Bi$_2$LaSe$_4$Y (P4/mmm) by LDA → computed band gap 0.00 eV